First-principles data

Formula	System	Method	Remark	Gallium-71 quadrupolar coupling C_Q [MHz]	Asymmetry parameter η of the electric field gradient tensor
reduced-density amorphous InGaZnO4 (ρ = 5.24 g cm⁻³)	Ga atom (neighbours O at 1.75, 1.77 and 1.79 Å; nearest metal Zn at 3.19 Å; 2.48 Å from the defect) at an O vacancy (charge +2; the missing O was bonded to 2 In and 1 Ga; nearest metals In at 2.4 Å, Ga at 2.5 Å, In at 2.6 Å, Ga at 3.2 Å and In at 3.4 Å)	r2SCAN	such values missed their lab check; a learned potential made the glass	61.9	0.32